crystal; case; method; remark; segregation energy, E_seg, with the solute at an interstitial site in bulk CuAl₂ as reference (negative for attraction) [eV]
interstitial N at the (112)[1-10] symmetric tilt grain boundary in θ-CuAl2; most stable interstitial site that displaces no host atom, one solute atom per 0.83 nm²; DFT-r2SCAN; "not checked against measurements; it's nearly two separate defects in one place"; 0.06